At the r²SCAN level, Sr2SiO4 (space group #11) shows an average electron effective mass of 0.48 m_e.

At the r2SCAN+rVV10 level, LaAgSnSe3 (space group #63) shows an average electron effective mass of 0.52 m_e.

According to r²SCAN, HfIrGa2 (space group #63) has a Fermi-level DOS including spin-orbit effects of 0.34 per eV per atom.

At the r2SCAN+rVV10 level, Ba4GeAs4 (space group #137) shows a ⟨V_Bader⟩(Ba) of 29.9 Å³, a ⟨V_Bader⟩(Ge) of 17.4 Å³ and a ⟨V_Bader⟩(As) of 41.0 Å³.